crystal & symmetry & functional & average distance from Si to its 12 nearest neighbors [angstrom] & average distance from Ge to its 12 nearest neighbors [angstrom] \\
\hline
ordered Ti$_{5}$Si$_{0.5}$Ge$_{0.5}$ & #12 & r2SCAN meta-GGA & 2.833 & 2.842 \\